Computed values

Formula, Symmetry, System, Method, Result
SrNiCu₂, "R3m, rhombohedral", "(11-20) surface plane, t_film = 8.2 Å", AM05, work function 2.85 eV
HfZrS₂Se₂, "P2/m, monoclinic", "neutral Hf self-interstitial (Hfᵢ), 24-atom supercell", r²SCAN+D3(BJ), largest shift of a host atom 0.120 Å
La₂OSe₂, "Cmc2₁, orthorhombic", "(110) surface plane, t_film = 8.0 Å", optPBE-vdW, electron affinity 3.24 eV
La2ZnVO6, R-3, "(11-20) surface, 8.4 Å film", HSE12, calculated band gap 3.79 eV
Ba3Au4, R-3, "neutral Au vacancy (site 2 of 3), 28-atom cell", GGA-PBEsol, density of states within about 0.4 eV of the Fermi level 0.588 states/eV per atom
URhAl, "P-62m, hexagonal", "Ni replacing Rh (Ni_Rh) (next to 6 Al and 3 U), substituted fraction x = 1/9", GGA-PBEsol, density of states within about 0.4 eV of the Fermi level 1.739 states/eV per atom; spin polarisation near the Fermi level 53.22 %; net spin moment of the cell 15.84 μB; largest spin moment on one atom 1.557 μB
La₂Fe₂GeSi, "P4mm, tetragonal", "Sn replacing Si (Sn_Si), substituted fraction x = 1/4", BEEF-vdW, density of states within about 0.4 eV of the Fermi level 0.926 states/eV per atom
Co₄PdNi, "P3m1, trigonal", "(11-20) surface plane, t_film = 5.1 Å", r2SCAN meta-GGA, calculated band gap 0.00 eV